| Crystal | System | Theory | Result |
|---|---|---|---|
| dissociation of adsorbed Al(CH$_{3}$CH(CH$_{2}$)CH$_{3}$)2(CH$_{2}$CHCH$_{2}$) into adsorbed Al(CH$_{3}$CH(CH$_{2}$)CH$_{3}$)(CH$_{2}$CHCH$_{2}$) and adsorbed CH$_{3}$CH(CH$_{2}$)CH$_{3}$ on Al-terminated NiAl(100) | - | rev-vdW-DF2 | d(Al–C) at the transition state for the bond being cleaved 2.68 Å; TS imaginary mode frequency with a frozen slab (absolute value) 62 1/cm; zero-point energy correction to the forward activation energy 0.04 eV |
| reaction Al(acac)(CH3)2* → Al(acac)(CH3)* + CH3* on Al/Cu-terminated θ-CuAl2(101) | acac: acetylacetonate | rev-vdW-DF2 | d(Al–C) at the transition state for the bond being cleaved 2.31 Å; TS imaginary mode frequency with a frozen slab (absolute value) 33 1/cm; net atomic Bader charges summed over the adsorbate in the transition state -1.52 e; zero-point energy correction to the forward activation energy -0.02 eV |